DFT results

InSbSe2 (space group #166); vdW-DF3-opt1; calculated E_gap: 0.00 eV
Ca2NbN3 (space group #15), -3% (010) biaxial strain; DFT-r2SCAN; calculated E_gap: 2.43 eV
GaIn2AlN4 (space group P4/mmm); DFT-PBEsol; density of electronic states g(E) within roughly 0.2 eV on either side of the Fermi level: 0.105 states/eV per atom
Ag2Cu5 (space group #166); DFT-r2SCAN; volumetric mass density: 9.516 g/cc; average nearest-neighbor distance: 2.554 angstrom; unit cell dimension a: 2.681 angstrom; lattice parameter c: 44.85 angstrom; minimum pair distance r_min around Ag sites: 2.681 angstrom
CuH2OCl (space group #51); MACE-MPA-0+D3(BJ) (machine-learned potential); E_form: -0.82 eV atom⁻¹
W2S3Se (space group R3m), -3.6% biaxial strain in the (0001) plane; PET-MAD-S 1.6+D3(BJ) (machine-learned potential); energy difference ΔE with respect to the unstrained lattice: 45.70 meV per atom; ⟨σ∥⟩ (tension positive): -11.25 GPa
Hf2MnPt9 (space group P4/mmm); AM05; magnetization M: 0.37 μ_B/atom
ScGa2BN4 (space group #160), with the lattice vectors of ScAl2BN4; DFT-HSE06; calculated E_gap: 3.72 eV
La2PbSnO6 (space group R3); SevenNet-0 (machine-learned potential); volume per atom: 16.9 Å^3/atom
PtAu5 (space group P-62m), -3% uniaxial strain along [1-100]; DFT (LDA); density of electronic states g(E) within roughly 0.2 eV on either side of the Fermi level: 0.334 states/eV per atom
AgSbS16F6 (space group #15), at 2 GPa; r2SCAN+D3(BJ)-ATM (remark: doubtful); conduction-band effective mass: 1.61 m_0
InAlS3 (space group #194), -1% (10-10) biaxial strain; DFT-PBEsol; energy difference ΔE with respect to the unstrained lattice: 1.585 meV per atom; ⟨σ∥⟩ (tension positive): -1.203 GPa
Rb3KCu2Sb2 (space group #6), -3.6% [100] uniaxial strain; DFT-PBEsol (remark: doubtful); hole effective mass mh* harmonically averaged over directions: 1.714 m_0
TaNbI6Br2 (space group C2), +1.5% uniaxial strain along [010], other dimensions held; MN12-SX; calculated E_gap: 1.20 eV
La2RhIn8 (space group #123), strained +0.75% in shear between [001] and [110]; optB88-vdW; calculated E_gap: 0.00 eV
oxygen (space group #92), at 6 GPa; DFT (LDA) (remark: doubtful: it relaxed to a cell whose proportions differ from the given one's by over 8%); largest local spin magnetic moment μ_spin: 0.466 μB